Computed values

crystal, symmetry, system, method, calculated band gap [eV]
tetragonal NbAg3, P4/nmm, -1% uniaxial strain parallel to [001], LDA, 0.00